Computed values

1. hydroxylated hexagonal La2O3(0001), with 10.0 OH per nm², surface O atom (bonded to 5 La; 3.3 Å below the adsorbate-free surface's top heavy atom) beside reacted XeF2 (split into Xe (with no bond to the surface) and 2 × F (on La)), coverage 0.83 per nm²: r2SCAN ΔSCF on r2SCAN+rVV10 geometries (remark: its lab check passed, but had no case like this; one of several forms of this termination; the surface is metastable, as it has a lower form; the substrate's O line converged slowly; other products may be lower) initial-state component of the O 1s binding energy shift with respect to the substrate line -0.08 eV
2. clean m-HfO2(001), surface O atom (bonded to O and 2 Hf; level with the adsorbate-free surface's top heavy atom; one of 2 alike) beside reacted F2 (split into 2 × F (on Hf)), at a coverage of 0.95/nm²: r2SCAN ΔSCF on r2SCAN+rVV10 geometries (remark: its lab check passed, but had no case like this; the surface is metastable, as it has a lower form; other products may be lower) initial-state component of the O 1s binding energy shift with respect to the substrate line 1.36 eV